Calculated properties

Formula & System & Theory & Remark & Result \\
\hline
(2×2)-O_hcp/Ru(0001) at θ_O = 0.25 & C atom (bonded to 3 H and N; 1.5 Å above the adsorbate-free surface's top heavy atom) of intact adsorbed Sn(NMe2)4, 0.99 nm⁻² coverage & r2SCAN on r2SCAN+rVV10 geometries & at best metastable, as a reacted form is lower; a bond of the surface opens & Bader charge of C (ground state) 0.31 e; Bader charge of C (with the core hole, counting its charge) -0.77 e; adsorbate's gain of Bader electrons with the core hole (which overstates the charge transfer) 0.60 \\
amorphous SiO2 with 4.1 OH groups/nm² & C atom (in a molecule with no bond to the surface; bonded to 3 H and C; one of 4 alike) of intact adsorbed SiH2(NEt2)2, 0.69 nm⁻² coverage & r2SCAN on r2SCAN+rVV10 geometries & one small patch, and a learned potential made the glass; the surface is metastable, as it has a lower form & Bader charge of C (ground state) 0.01 e; Bader charge of C (with the core hole, counting its charge) -1.10 e; adsorbate's gain of Bader electrons with the core hole (which overstates the charge transfer) 0.05; range of the initial-state C 1s shifts over the like atoms (highest less lowest) 0.51 eV \\